1. monoclinic Zr₄NbC₅ (#12): phonons alone in r2SCAN, at 300 K electron MFP at 300 K from r²SCAN 8.6 nm